Computed values

Task: estimate the BLYP result for Ni₂YLaGe₄ (Amm2, no. 38) (+1.5% biaxial strain in the (001) plane, other dimensions held).
Answer: density of states within about 0.2 eV of the Fermi energy 0.466 states/eV per atom